Calculated properties

Calculations on Ca₅AlTi₃NbSi₅O₂₅ (P1̄) with r2SCAN shifted to the HSE06 gap yield a static index of refraction (electronic only) of 1.90, a clamped-ion dielectric permittivity ε(∞) of 3.59, a refractive index at 589 nm of 1.94, a Δn (long-wavelength limit) of 0.132, a Δn(589 nm) of 0.151 and a ν_d of 31.

Calculations on AgGeF₅ (C2/c) with r2SCAN shifted to the HSE06 gap yield a static index of refraction (electronic only) of 1.50, a clamped-ion dielectric permittivity ε(∞) of 2.24, a refractive index at 589 nm of 1.51, a Δn (long-wavelength limit) of 0.020, a Δn(589 nm) of 0.023 and a ν_d of 60.

With r2SCAN+rVV10 shifted to the HSE06 gap, we obtain for Cs₆SrCl₈ (R3̄) a static index of refraction (electronic only) of 1.61, a clamped-ion dielectric permittivity ε(∞) of 2.59, a refractive index at 589 nm of 1.63, a Δn (long-wavelength limit) of 0.002, a Δn(589 nm) of 0.003 and a ν_d of 48.

Calculations on C10H8MnN14 (P-1) with r2SCAN+rVV10 shifted to the HSE06 gap yield a static index of refraction (electronic only) of 1.87, a clamped-ion dielectric permittivity ε(∞) of 3.51, a refractive index at 589 nm of 1.94, a Δn (long-wavelength limit) of 0.484, a Δn(589 nm) of 0.537 and a ν_d of 18.